cubic perovskite BaIrO3
functional: DFT (PBE)
remark: doubtful
largest spin moment on one atom: 0.489 μB

AgMnTaO4 in P4322
functional: PBE+U
largest spin moment on one atom: 4.620 μB